First-principles data

## InGa3As4 in Pm
DFT-PBEsol results
enthalpy of formation: -0.26 eV atom⁻¹

## NiPtAl₂ in I4̄m2, tetragonal
DFT-r2SCAN results
enthalpy of formation: -0.80 eV atom⁻¹